[r2SCAN meta-GGA] N segregated to the Σ7 (213̄0)[0001] symmetric tilt GB in hexagonal close-packed Ru, interstitial, 3.28 solute atoms/nm²: nearest-neighbor N-Ru distance (shortest) = 1.91 Å, N solute Bader net charge = -1.07 e, segregation-induced normal expansion of the grain boundary, relative to the undecorated boundary = 0.10 Å
[DFT-LDA] wurtzite GaN containing 4.17 at.% boron relative to total cations, ε = +2% (biaxial), (0001) film, Ga₄₆B₂N₄₈ SQS supercell, collective wurtzite-to-wurtzite inversion via the layered-hexagonal geometry (remark: not checked against measurements): polarization reversal barrier = 460.7 meV per formula unit, ΔE between final and initial polarization states, E_final − E_initial, with dopants kept on their original sites = 0.0 meV per formula unit
[transition-state theory on RPBE//r2SCAN+rVV10] clean β2(2×4) reconstruction of GaAs(001), reaction Ga(CH3)3(g) → Ga(CH3)2* + CH3* (dissociative adsorption) at the two atoms of one dimer (bare As and bare As), topmost dimer, cell area 2.55 nm² (remark: r2SCAN+rVV10 missed its lab check on barriers; a barrierless path may exist): log₁₀ of the rate of crossing the barrier from the gas, per free site, in s⁻¹, at p = 1 Torr and T = 400 °C = -11.7, log₁₀ of the rate of crossing the barrier from the gas, per free site, in s⁻¹, at p = 1 Torr and T = 550 °C = -9.4, log₁₀ of the rate of crossing the barrier from the gas, per free site, in s⁻¹, at p = 1 Torr and T = 700 °C = -7.7
[transition-state theory on HSE06-D3(BJ)//r2SCAN+rVV10] a-Al₂O₃ with a surface OH coverage of 7.2 per nm², reaction [C6H5N]H* + Mo(NMe2)4 → [C6H5N]Mo(NMe2)3* + HNMe2 (Mo(NMe2)4 = tetrakis(dimethylamido)molybdenum) at a full inhibitor layer of aniline (bound by aniline + OH* → C6H6N* + H2O; 4.5 per nm²), lateral cell area 1.11 nm², under 10 Pa of gas (remark: not checked against measurements; from a constrained structure, not a true saddle; one patch of a glass that a learned potential made; the slab has a lower form; with estimated vibrations): Arrhenius parameter Ea for the rate constant from the adsorbed state at 250 °C = 6.50 eV, log10 k_fwd (k_fwd in s⁻¹, adsorbed reactant) at 250 °C = -53.2, log10 of the reaction probability per surface collision at 250 °C = -66.1
[RPBE//r2SCAN+rVV10] O adsorbed on clean Rh(100), coverage 20.9 nm⁻², reaction O(g) → O(surface), lateral cell area of 1.15 nm² (remark: r2SCAN+rVV10 missed its lab check; a rebuilt layer, which a real surface needn't reach; its electronic state is in doubt; r2SCAN+rVV10's magnetism here may be an artefact; this coverage is unstable against its neighbours, or a lower structure was missed): mean differential reaction energy over the range from zero to this coverage = -3.79 eV
[HISS] V_O–H complex near the Si(001)/HfO₂ interface, 0.3 Å into the amorphous HfO2 from interface 1, the upper (001) face of Si against HfO2 (remark: one site in one model; a lower structure may be missing; the passivant doesn't stay bonded at the defect; the defect moves or rebonds away from this site; not checked against measurements): E_bind of H (isolated-atom reference, positive = stable against loss of the atom), same charge +2 with and without the atom = 3.99 eV
[r2SCAN meta-GGA] a-InGaZnO₄ obtained at a quenching rate of 3 K ps⁻¹, O atom (bonded to 1 Ga and 3 Zn; 3.77 Å from the defect) at interstitial H (charge -1; as a hydroxyl; nearest metals Zn at 2.3 Å, Zn at 2.5 Å, In at 2.6 Å, In at 2.6 Å and Ga at 3.0 Å) (remark: not checked against measurements; a learned potential made the glass; it may ionize in a larger cell; metals trap two of the electrons, and in HSE06 such forms are almost never as stable as charge +1; without the cell's charged background, about 0.2 eV higher per unit of positive charge; with the core hole its sign may differ): initial-state O 1s core-level binding energy shift relative to the O average in the defect-free film = -0.04 eV, initial-state ΔBE(O 1s) vs. the same atom without the defect = -0.22 eV
[transition-state theory on r2SCAN+rVV10] densified vitreous SiO₂, one H2O molecule, bottleneck of one cell, ring = 10 Si + 10 O, d(bottleneck center–nearest atom) = 1.91 Å in the unperturbed host, guest–host d_min = 1.69 Å for H···O (remark: not checked against measurements; the glass is a bond-switching model; may hold only below about 10^5 Pa; uncertain by an order of magnitude or more; a real film may be far more permeable): log₁₀[P/(mol m⁻¹ s⁻¹ Pa⁻¹)] (that cell, dilute gas, 25 °C) = -26.1
[rev-vdW-DF2] C–H bond scission in adsorbed ethylcyclopentadienyl to give cyclo[C(CHCH₃)CHCHCHCH]* + H* on Mo(110) (remark: this method missed its lab check): barrier height from the adsorbed reactant to the transition state = 0.12 eV
[transition-state theory on optB88-vdW//r2SCAN+rVV10] bare TiN(100), reaction [C4H10O3P]* + Ru(tmm)(CO)3 → [C4H10O3P]Ru(tmm)(CO)2* + CO (Ru(tmm)(CO)3 = tricarbonyl(trimethylenemethane)ruthenium) at a full inhibitor layer of butylphosphonic acid (bound by BuPO3H2 → PC4H10O3* + ½ H2; 5.6 per nm²), less one molecule per cell,, 1.78 nm² cell, gas at 10 Pa (remark: not checked against measurements; from a constrained structure, not a true saddle; with estimated vibrations): log10 k_fwd (k_fwd in s⁻¹, adsorbed reactant) at 250 °C = -27.5
[HSE06 on r2SCAN geometries] amorphous GaZnO_x (Ga/Zn = 1/5), Zn atom (bonded to 4 O at 1.96 to 2.03 Å) (the lower in coupling of 2 such), quenched sample no. 1, free of defects (remark: such values missed their lab check; a learned potential made the glass): C_Q (e²qQ/h) of ⁶⁷Zn = -18.3 MHz
[r2SCAN+rVV10 with PBEsol's Born charges and ε∞] perovskite NaTaO3, (001) film at -3% biaxial strain, space group Pna21, pseudocubic axes a ≤ b, single domain at 0 K and fixed strain (remark: this method missed its lab check; seems to include a switch that may be irreversible; the cell is polar, so this may be a frozen ferroelectric's response; r2SCAN+rVV10 missed a lab check of how strain shifts anatase's soft mode; the soft mode is very sensitive to the pseudopotentials): electric-field-induced polarisation at 1 MV/cm along the softer of the two film-normal directions = 39.94 μC cm⁻², out-of-plane Wst at 1 MV/cm (softer field polarity) = 2.95 J/cm³